{"compound": "V₂AlC", "space_group": "P6₃/mmc", "system": "Nᵢ center, most favorable position, N surrounded by 3 Al and 2 V atoms", "method": "r2SCAN meta-GGA", "minimum N-Al distance [Å]": 1.87, "minimum N-V distance [Å]": 2.01, "N offset from the nearest ideal Al position [Å]": 1.67}